Calculated properties

r2SCAN gives a (100) slab of SrCu2O3 (space group Cmmm, No. 65) (slab thickness = 3.9 Å) an average distance from each atom to its closest neighbor of 1.935 Å, a slab thickness between the outermost nuclei of 2.268 Å and a closest atom–atom distance of 1.823 Å. PBE+D3(BJ) gives a free-standing 2D crystal of SnSeTe (space group P3m1, No. 156) (1-layer slab) an average distance from each atom to its closest neighbor of 2.818 Å, a thickness d from the bottommost to the topmost atom of 3.423 Å and an a of 3.936 Å. PBEsol gives a (11-20) film of InN (about 7 Å thick, with Al for the outermost In) an average distance from each atom to its closest neighbor of 1.897 Å, a thickness d from the bottommost to the topmost atom of 4.597 Å and a nearest-neighbour distance from a substitution site to the rest of the slab of 1.807 Å. LDA gives a (110) slab of Heusler MnCo2Si (slab thickness = 7.8 Å) an average distance from each atom to its closest neighbor of 2.323 Å, a slab thickness between the outermost nuclei of 6.017 Å and a closest atom–atom distance of 2.259 Å. PBEsol predicts that the (110) surface of PdZnAl (space group F-43m) (4.1 Å film) has an average distance from each atom to its closest neighbor of 2.477 Å, a slab thickness between the outermost nuclei of 2.174 Å and a closest atom–atom distance of 2.443 Å. PBE+D3(BJ) predicts that a free-standing 2D crystal of Ti2CO2 (space group I-4m2, No. 119) (3-layer slab) has an average distance from each atom to its closest neighbor of 1.879 Å, a thickness d from the bottommost to the topmost atom of 16.02 Å and a mean interlayer distance of 5.930 Å. PBE predicts that a (010) slab of AuCuIn8 (space group C222, No. 21) (slab thickness = 6.0 Å) has an average distance from each atom to its closest neighbor of 2.810 Å, a slab thickness between the outermost nuclei of 3.065 Å and a closest atom–atom distance of 2.800 Å. PBE predicts that a (110) slab of NaLiSe (space group F-43m, No. 216) (slab thickness = 9.2 Å) (remark: doubtful: the cells may differ in a second way, such as a distortion that only some of them made, so their differences needn't come from the stated change) has an average distance from each atom to its closest neighbor of 2.647 Å, a slab thickness between the outermost nuclei of 7.892 Å and a closest atom–atom distance of 2.535 Å. LDA gives a (010) slab of Ti3Cu2Al (space group Pmmn, No. 59) (slab thickness = 8.3 Å) an average distance from each atom to its closest neighbor of 2.518 Å, a slab thickness between the outermost nuclei of 6.806 Å and a closest atom–atom distance of 2.495 Å. PBEsol gives a (100) slab of CoNiB2 (space group C2/m, No. 12) (slab thickness = 3.6 Å) an average distance from each atom to its closest neighbor of 1.947 Å, a slab thickness between the outermost nuclei of 2.042 Å and a closest atom–atom distance of 1.827 Å. PBEsol predicts that a (100) slab of ordered Hf0.5Ti0.5O2 (space group Pmn21, No. 31) (slab thickness = 3.9 Å) has an average distance from each atom to its closest neighbor of 1.834 Å, a slab thickness between the outermost nuclei of 2.446 Å and a closest atom–atom distance of 1.805 Å. PBE gives a (100) slab of Sn (space group Imma, No. 74) (slab thickness = 8.6 Å) an average distance from each atom to its closest neighbor of 3.053 Å, a slab thickness between the outermost nuclei of 5.575 Å and a closest atom–atom distance of 3.044 Å. rVV10 predicts that a free-standing 2D crystal of PbSnSe2Te (space group R3m, No. 160) (1-layer slab) has an average distance from each atom to its closest neighbor of 2.901 Å, a thickness d from the bottommost to the topmost atom of 7.301 Å and an a of 4.167 Å. PBEsol predicts that the (11-20) surface of Cd2SeTe (space group R3m) (6.7 Å film) has an average distance from each atom to its closest neighbor of 2.642 Å, a slab thickness between the outermost nuclei of 5.019 Å and a closest atom–atom distance of 2.576 Å. rev-vdW-DF2 predicts that a free-standing 2D crystal of ZnGeSb2 (space group P-4m2, No. 115) (1-layer slab) has an average distance from each atom to its closest neighbor of 2.768 Å, a thickness d from the bottommost to the topmost atom of 3.608 Å and an a of 4.198 Å. PBEsol predicts that a (100) slab of C38-type MnAlGe (slab thickness = 9.6 Å) has an average distance from each atom to its closest neighbor of 2.477 Å, a slab thickness between the outermost nuclei of 8.018 Å and a closest atom–atom distance of 2.435 Å. PBEsol gives a (11-20) slab of CoCu3 (space group R-3m, No. 166) (slab thickness = 6.2 Å) an average distance from each atom to its closest neighbor of 2.405 Å, a slab thickness between the outermost nuclei of 4.927 Å and a closest atom–atom distance of 2.254 Å. LDA predicts that a (010) slab of GeSe2 (space group Fdd2, No. 43) (slab thickness = 9.7 Å) has an average distance from each atom to its closest neighbor of 2.362 Å, a slab thickness between the outermost nuclei of 9.446 Å and a closest atom–atom distance of 2.346 Å. PBE predicts that a (11-20) slab of Ga2Al2P3As (space group R3m, No. 160) (slab thickness = 5.9 Å) has an average distance from each atom to its closest neighbor of 2.373 Å, a slab thickness between the outermost nuclei of 4.563 Å and a closest atom–atom distance of 2.338 Å. PBEsol predicts that a (100) slab of MgPbO2 (space group P4/nmm, No. 129) (slab thickness = 6.0 Å) has an average distance from each atom to its closest neighbor of 2.120 Å, a slab thickness between the outermost nuclei of 3.970 Å and a closest atom–atom distance of 1.987 Å. PBE+D3(BJ) predicts that a sheet of 4H-CdI2 (space group P63mc) (2 layers) has an average distance from each atom to its closest neighbor of 2.999 Å, a thickness d from the bottommost to the topmost atom of 10.33 Å and a mean interlayer distance of 6.861 Å. PBEsol gives a (100) slab of WMo2 (space group Fmmm, No. 69) (slab thickness = 7.8 Å) an average distance from each atom to its closest neighbor of 2.605 Å, a slab thickness between the outermost nuclei of 6.035 Å and a closest atom–atom distance of 2.525 Å. r2SCAN gives a (100) slab of Ga3Al2AsSb4 (space group Imm2, No. 44) (slab thickness = 4.3 Å) an average distance from each atom to its closest neighbor of 2.551 Å, a slab thickness between the outermost nuclei of 3.103 Å and a closest atom–atom distance of 2.388 Å. PBE predicts that a (110) slab of NbNO (space group I41md, No. 109) (slab thickness = 5.6 Å) has an average distance from each atom to its closest neighbor of 1.886 Å, a slab thickness between the outermost nuclei of 4.812 Å and a closest atom–atom distance of 1.847 Å. PBEsol predicts that a (110) surface slab of InPbTe2 (approximately 13 Å thick, {100} in cubic notation, with strontium replacing the outermost lead) has an average distance from each atom to its closest neighbor of 3.087 Å, a thickness d from the bottommost to the topmost atom of 9.964 Å and a nearest-neighbour distance from a substitution site to the rest of the slab of 3.155 Å. PBE gives a (001) slab of Pt2Pd3 (space group Immm, No. 71) (slab thickness = 13.9 Å) an average distance from each atom to its closest neighbor of 2.745 Å, a slab thickness between the outermost nuclei of 12.38 Å and a closest atom–atom distance of 2.720 Å. PBEsol gives a (10-11) slab of epsilon-TiO (slab thickness = 4.7 Å) an average distance from each atom to its closest neighbor of 1.944 Å, a slab thickness between the outermost nuclei of 4.059 Å and a closest atom–atom distance of 1.892 Å. r2SCAN gives the (11-20) surface of PbHgS2 (space group R3m) (8.2 Å film) an average distance from each atom to its closest neighbor of 2.554 Å, a slab thickness between the outermost nuclei of 6.512 Å and a closest atom–atom distance of 2.403 Å. PBEsol predicts that a (11-20) slab of ordered MnSe0.5Te0.5 (space group R3m, No. 160) (slab thickness = 6.3 Å) (remark: not the ground state) has an average distance from each atom to its closest neighbor of 2.506 Å, a slab thickness between the outermost nuclei of 4.771 Å and a closest atom–atom distance of 2.432 Å. PBE gives a (11-20) slab of beta-NaS (space group P63/mmc, No. 194) (slab thickness = 9.0 Å) an average distance from each atom to its closest neighbor of 2.470 Å, a slab thickness between the outermost nuclei of 6.764 Å and a closest atom–atom distance of 2.164 Å. r2SCAN gives a sheet of ZrSn2Se3S3 an average distance from each atom to its closest neighbor of 2.617 Å, a thickness d from the bottommost to the topmost atom of 3.308 Å, an a of 3.746 Å, a lattice constant b of 19.66 Å, an avg. distance from S to its 3 NNs of 2.592 Å and an avg. distance from Se to its 3 NNs of 2.704 Å. PBEsol predicts that a (10-10) slab of NiAs-type SnCu (slab thickness = 10.7 Å) has an average distance from each atom to its closest neighbor of 2.562 Å, a slab thickness between the outermost nuclei of 9.099 Å and a closest atom–atom distance of 2.483 Å.